* CaPt2GaPb (P4/nmm): HSE06 hybrid DFT density of states within about 0.2 eV of the Fermi level 0.347 states/eV per atom
* hafnium(IV) selenide (HfSe2) (Pnma, No. 62): PET-MAD-S 1.6 (machine-learned potential) volume 20.7 Å³/atom
* InCd2AuS4 (I-42m, No. 121): HSE06 hybrid DFT calculated band gap 1.15 eV
* Si4C3Ge (Pm, No. 6), under +2.4% shear between [100] and [010]: DFT-LDA density of states within about 0.2 eV of the Fermi level 0.125 states/eV per atom
* Ir4BSi (C2/m, No. 12): HSE06 hybrid DFT density of states within about 0.2 eV of the Fermi level 0.358 states/eV per atom
* SrSbS4 (P-1, No. 2): MACE-MPA-0 (machine-learned potential) (remark: doubtful: it relaxed to a cell whose proportions differ from the given one's by over 8%) volume 26.9 Å³/atom
* CuSrTeF (P4/nmm, No. 129): DFT (PBEsol) static permittivity 13.5
* C10H8As3O6Ta (C2, No. 5): r²SCAN+D3(BJ) (remark: doubtful) hole mass (harmonic mean over directions) 5.927 m_e
* Co3Pu (R-3m, No. 166): rVV10 (remark: doubtful) net moment 0.41 μB/atom
* Ti6Fe5Al (Immm), at 12 GPa: EAM (force field) volume 13.4 Å³/atom
* CSe (Pnma, No. 62): r²SCAN+rVV10 (remark: doubtful) hole mass (harmonic mean over directions) 1.998 m_e
* Ga3Ba4Si (Pmm2, No. 25): r2SCAN meta-GGA calculated band gap 0.00 eV
* AlCu4Co2 (C2/m, No. 12), (001)-plane biaxial strain: -3%: EAM (force field) (remark: doubtful: it relaxed to a cell whose proportions differ from the given one's by over 8%) volume 11.8 Å³/atom
* PdNiSr2S4 (C2/m, No. 12), lattice parameters set to Sr2NiPdSe4 values: evGW@r²SCAN calculated smallest direct gap 1.413 eV
* Mg3CdSe2Te2 (R3m, No. 160): DFT (PBEsol) energy of formation -0.85 eV/atom
* Co6W7 (R-3m, No. 166): r2SCAN meta-GGA density of states within about 0.4 eV of the Fermi level 0.812 states/eV per atom